[rMS-RPBEl] BaAg2Sb2 (space group Cmme), Ca_Ba center, 1 in every 6 substituted (remark: doubtful: it includes the strain energy of another functional's geometry): substitution energy = 0.86 eV
[r2SCAN] Sr2AuAg3Al4 (space group C222), Si_Al center (site 2 of 3), 1 in every 12 substituted: substitution energy = 0.32 eV
[HSE06] Zn2PBr (space group P-4m2), Se substituting for Br, 1 in 8 (remark: doubtful: it includes the strain energy of another functional's geometry): substitution energy = 1.35 eV
[r2SCAN] KLaTi2O6 (space group P4/mmm), Cl_O center (site 3 of 3), 1 in every 24 substituted: substitution energy = 3.47 eV
[r2SCAN] BaZn5 (space group Cmcm), Au substituting for Zn (site 2 of 3), 1 in 20: substitution energy = -0.51 eV
[r2SCAN+SOC] BaAg4As2 (space group P42/mnm), Se substituting for As, 1 in 8 (remark: doubtful: it includes the strain energy of another functional's geometry): substitution energy = -0.80 eV
[LDA] hexagonal LiO (space group P6_3/mmc), Mg_Li center (site 2 of 2), 1 in every 16 substituted (remark: doubtful: it includes the strain energy of another functional's geometry): substitution energy = 0.14 eV
[PBEsol] In2Se (space group C2/m), Cd_In center (next to 4 In and 2 Se), 1 in every 16 substituted: substitution energy = 0.05 eV
[r2SCAN] Ta3W2 (space group I4/mmm), Re_W center, 1 in every 10 substituted: substitution energy = -1.00 eV
[HSE06] LaBiAl2O6 (space group R3), Pb substituting for Bi, 1 in 4 (remark: doubtful: it includes the strain energy of another functional's geometry): substitution energy = 1.46 eV
[r2SCAN] rhombohedral LaNiO3, Ca_La center, 1 in every 8 substituted (remark: doubtful): substitution energy = 2.94 eV
[PBEsol] ordered CdS0.5Te0.5 (space group P3m1), Sb_S center (site 2 of 3), 1 in every 9 substituted: substitution energy = 1.91 eV
[r2SCAN] Ni2B (space group I4/mcm), Cl_B center, 1 in every 8 substituted: substitution energy = 4.20 eV
[GAM] ordered InP0.75As0.25 (space group I2_12_12_1), S_As center, 1 in every 4 substituted (remark: doubtful: it includes the strain energy of another functional's geometry): substitution energy = 0.05 eV
[r2SCAN] PtPd3 (space group P-6m2), Ga_Pt center, 1 in every 9 substituted: substitution energy = -1.82 eV
[PBEsol] Cd6HgSe3Te4 (space group Imm2), S substituting for Te (site 1 of 4), 1 in 8: substitution energy = -0.47 eV
[r2SCAN+SOC] Ag3PS4 (space group Pmn2_1), C_P center, 1 in every 4 substituted: substitution energy = 3.27 eV
[AM05] Ta9Co2S6 (space group P-62m), Ni_Co center, 1 in every 4 substituted (remark: doubtful: it includes the strain energy of another functional's geometry): substitution energy = 0.00 eV
[rVV10] ordered HfNbS2.5Te1.5 (space group Pm), Bi_Te center (site 3 of 3), 1 in every 6 substituted: substitution energy = 1.16 eV
[r2SCAN+SOC] TiRuGe (space group Pnma), As substituting for Ge, 1 in 8 (remark: doubtful: it includes the strain energy of another functional's geometry): substitution energy = -0.50 eV
[r2SCAN] Zr2MoSi2 (space group P4/mbm), C_Si center, 1 in every 12 substituted: substitution energy = 1.98 eV
[PBEsol] B20 CoSi (space group P213), W substituting for Co, 1 in 16: substitution energy = 2.61 eV
[MACE-MPA-0 (machine-learned potential)] Zr6IrSn2 (space group P-62m), Sb_Sn center, 1 in every 6 substituted: substitution energy = -0.51 eV
[MS-B86bl] Cu2TlInS4 (space group I-4), Si_Tl center, 1 in every 4 substituted (remark: doubtful: it includes the strain energy of another functional's geometry): substitution energy = -0.12 eV
[PBEsol] theta-TaN, Ir_Ta center, 1 in every 18 substituted: substitution energy = 4.68 eV
[PET-OMat-S (machine-learned potential)] Ta4CoP (space group I422), C_P center, 1 in every 4 substituted: substitution energy = 2.61 eV
[r2SCAN+SOC] D022 TaAl3, Li_Al center (site 1 of 2), 1 in every 27 substituted: substitution energy = 0.77 eV
[r2SCAN] CsCl-type FeSi, As_Si center, 1 in every 16 substituted: substitution energy = 2.53 eV
[HSE06] ScAl5N6 (space group P3m1), Ge_Al center (site 1 of 5), 1 in every 20 substituted: substitution energy = 4.10 eV
[PET-OMat-S (machine-learned potential)] Cr2NiB2 (space group Immm), Co_Ni center, 1 in every 7 substituted: substitution energy = -0.09 eV
[r2SCAN] MgZnSn2As4 (space group I-4), Ga substituting for Mg, 1 in 5: substitution energy = 1.19 eV
[PBEsol] Ta5Si3 (space group Fmmm), Cu_Si center (10-fold site), 1 in every 12 substituted: substitution energy = 1.55 eV